First-principles data

crystal, symmetry, system, method, remark, result
Al3 Ru1, "P42/mnm, tetragonal", temperature: 300, HSE, -, "BTE-calculated κ_latt in the direction of easiest heat flow at 300 K (DFT-HSE06) 9.66 W m⁻¹ K⁻¹; directionally averaged lattice thermal conductivity κL of the isotopically pure crystal at 300 K from the HSE06 phonon BTE 9.05 W m⁻¹ K⁻¹; HSE06-BTE ratio of four-phonon to total scattering for heat-conducting modes at T = 300 K 3.7 %; MFP below which phonons contribute 50% of κ_lat at 300 K (HSE06, BTE) 66.2 nm; κ_lat (a axis, 300 K, HSE06 BTE) 9.66 W m⁻¹ K⁻¹; BTE-calculated LTC along the b axis at 300 K using HSE06 9.66 W m⁻¹ K⁻¹"
YNi2ScO7, Imma, temperature: 300, HSE, -, "BTE-calculated κ_latt in the direction of easiest heat flow at 300 K (DFT-HSE06) 3.52 W m⁻¹ K⁻¹; directionally averaged lattice thermal conductivity κL of the isotopically pure crystal at 300 K from the HSE06 phonon BTE 3.15 W m⁻¹ K⁻¹; HSE06-BTE ratio of four-phonon to total scattering for heat-conducting modes at T = 300 K 15.0 %; MFP below which phonons contribute 50% of κ_lat at 300 K (HSE06, BTE) 8.2 nm; κ_lat (a axis, 300 K, HSE06 BTE) 3.27 W m⁻¹ K⁻¹; BTE-calculated LTC along the b axis at 300 K using HSE06 3.52 W m⁻¹ K⁻¹"
rhombohedral Ca3SiO5, -, -, HSE, -, BTE-calculated κ_latt in the direction of easiest heat flow at 300 K (DFT-HSE06) 2.77 W m⁻¹ K⁻¹
Cu3 O4 Pd1, "Cmmm, orthorhombic", temperature: 300, HSE, without scattering by spins, "BTE-calculated κ_latt in the direction of easiest heat flow at 300 K (DFT-HSE06) 86.87 W m⁻¹ K⁻¹; directionally averaged lattice thermal conductivity κL of the isotopically pure crystal at 300 K from the HSE06 phonon BTE 69.06 W m⁻¹ K⁻¹; κ_lat (a axis, 300 K, HSE06 BTE) 86.87 W m⁻¹ K⁻¹; BTE-calculated LTC along the b axis at 300 K using HSE06 61.52 W m⁻¹ K⁻¹; component of the lattice thermal conductivity tensor along c at 300 K (DFT-HSE06, BTE) 49.18 W m⁻¹ K⁻¹"